Task: estimate the r2SCAN+rVV10 result for KNaNi₂Rh₂AlSi₃ (P4/nmm).
Answer: bulk modulus B0 31 GPa

Task: estimate the r2SCAN result for Mg₃Rh₂F₁₂ (P4̄2₁m).
Answer: bulk modulus B0 86 GPa

Task: estimate the r2SCAN result for BiSc₄Ti₃NbO₁₆ (P1̄).
Answer: bulk modulus B0 141 GPa

Task: estimate the r2SCAN+rVV10 result for MgMoN2 (P63/mmc).
Answer: bulk modulus B0 269 GPa

Q: What does r2SCAN+rVV10 give for CuAlI4 (P-43n)?
A: The bulk modulus B0 is 8 GPa.

Task: estimate the r2SCAN+rVV10 result for Sc₅SeS₄ (R3̄m).
Answer: bulk modulus B0 105 GPa

Q: What does r2SCAN give for (H₃O)₃Cd₃(HCl)₃I₆ClF₂ (Cm)?
A: The bulk modulus B0 is 11 GPa.

Q: What does r2SCAN give for Ni₃Zn₁₈Si₁₉P₄₀ (P1)?
A: The bulk modulus B0 is 94 GPa.

Q: What does r2SCAN+U+rVV10 give for Cu2AlSi4O11(OH) (P1)?
A: The bulk modulus B0 is 56 GPa.

Task: estimate the r2SCAN result for Cu₄Si₅O₁₂ (P4̄2₁c).
Answer: bulk modulus B0 38 GPa

Task: estimate the r2SCAN result for TiV₂C₂ (Fddd).
Answer: bulk modulus B0 210 GPa

Task: estimate the r2SCAN result for ZnBeGe2N4 (Pc).
Answer: bulk modulus B0 195 GPa

Q: What does PBEsol give for Nb3RuPtB4 (Pmmn)?
A: The bulk modulus B0 is 290 GPa.

Q: What does r2SCAN give for LiPd2Al3 (P-3m1)?
A: The bulk modulus B0 is 129 GPa.

Task: estimate the r2SCAN result for Ti₅TaC₂N₄ (Cmmm).
Answer: bulk modulus B0 297 GPa

Q: What does r2SCAN give for CuAlSn2As4 (I-42m)?
A: The bulk modulus B0 is 66 GPa.

Q: What does r2SCAN give for TbPtGa (Pnma)?
A: The bulk modulus B0 is 123 GPa.

Task: estimate the r2SCAN result for Ag₅F (P3̄m1).
Answer: bulk modulus B0 101 GPa

Task: estimate the r2SCAN+rVV10 result for CsGaAs4 (Pnma).
Answer: bulk modulus B0 37 GPa

Q: What does r2SCAN give for La₂LuMgSi₂O₉F (P1)?
A: The bulk modulus B0 is 98 GPa.

Task: estimate the r2SCAN result for RhCu₂Be₃ (P4/mmm).
Answer: bulk modulus B0 170 GPa

Q: What does r2SCAN give for Ag₈Al (I4/mmm)?
A: The bulk modulus B0 is 106 GPa.

Q: What does r2SCAN give for MoReIr₂ (Pmm2)?
A: The bulk modulus B0 is 368 GPa.

Q: What does r2SCAN give for Pd₆AuHg (C2/m)?
A: The bulk modulus B0 is 167 GPa.